First-principles data

a free-standing (101) film of 6 cation layers cut from tetragonal (P42/nmc) HfO2, indexed on a 3.6 × 3.6 × 5.2 Å cell, bare, doped with 1 Zr for Hf per 45 Å² cell, dopants in the outermost cation layer; r²SCAN on r²SCAN+rVV10 geometries (remark: the same calculation in r2SCAN+rVV10 missed its lab check; the doped film is only metastable; the doped film is only metastable with the dopants in the middle); segregation energy from the film's middle (negative if favorable) -0.123 eV per Zr